Compound  Space group  Functional  Remark  top zone-centre optical mode [cm-1]
La2Ni8AlSi  Immm  r2SCAN meta-GGA  without LO-TO splitting  361
PtPdIn  C2/m  DFT (PBEsol)  without LO-TO splitting  192